DFT results

Ta2C (Pnnm)
functional: r2SCAN
N(E) within ~0.2 eV of E_F: 0.239 states/eV per atom
polarization-averaged intraband plasma energy: 3.317 eV
directionally averaged resistivity–mean free path product: 24.07 10⁻¹⁶ Ω m²

MoAl (Fd-3m)
functional: r2SCAN
N(E) within ~0.2 eV of E_F: 0.246 states/eV per atom
polarization-averaged intraband plasma energy: 3.441 eV
directionally averaged resistivity–mean free path product: 23.85 10⁻¹⁶ Ω m²

Au6ZrSc (P4/mmm)
functional: vdW-DF3-opt1
N(E) within ~0.2 eV of E_F: 0.891 states/eV per atom

Al6CoSr (P4/mmm)
functional: r2SCAN
N(E) within ~0.2 eV of E_F: 0.404 states/eV per atom

InIr2Mg (Fm-3m)
functional: r2SCAN+rVV10
N(E) within ~0.2 eV of E_F: 0.261 states/eV per atom
average Fermi velocity: 9.889 10⁵ m/s
polarization-averaged intraband plasma energy: 6.579 eV
directionally averaged resistivity–mean free path product: 11.45 10⁻¹⁶ Ω m²

In3S2 (R-3m)
functional: PBEsol
N(E) within ~0.2 eV of E_F: 0.203 states/eV per atom

MoBaSbO6 (P312)
functional: PBEsol+U+SOC
N(E) within ~0.2 eV of E_F: 0.279 states/eV per atom

CuZr4Mg (P4/mmm)
functional: BEEF-vdW
N(E) within ~0.2 eV of E_F: 0.825 states/eV per atom

4H hexagonal Ag
functional: r2SCAN+D3(BJ)
N(E) within ~0.2 eV of E_F: 0.262 states/eV per atom
average Fermi velocity: 14.29 10⁵ m/s

HfScC2 (P6_3/mmc)
functional: HSE06
N(E) within ~0.2 eV of E_F: 0.335 states/eV per atom

Zr2SSe2Te (Cm), -1.5% uniaxial strain along [010], other dimensions held
functional: r2SCAN+D3(BJ)
N(E) within ~0.2 eV of E_F: 0.080 states/eV per atom
strain energy per atom: 2.076 meV atom⁻¹
tension-positive uniaxial stress: -1.583 GPa

rutile NbO2
functional: r2SCAN
N(E) within ~0.2 eV of E_F: 0.453 states/eV per atom

orthorhombic OsB2
functional: AM05
N(E) within ~0.2 eV of E_F: 0.203 states/eV per atom

Ta4Nb3Ti (P4/mmm)
functional: r2SCAN+rVV10
N(E) within ~0.2 eV of E_F: 1.532 states/eV per atom

PbZnAg2Te4 (I-42m), at 2 GPa
functional: HSE06
N(E) within ~0.2 eV of E_F: 0.078 states/eV per atom

Ge6SiC (R3m), +1% uniaxial strain along [0001]
functional: GFN1-xTB (tight binding)
N(E) within ~0.2 eV of E_F: 0.125 states/eV per atom
strain energy per atom: 0.783 meV atom⁻¹
tension-positive uniaxial stress: 1.214 GPa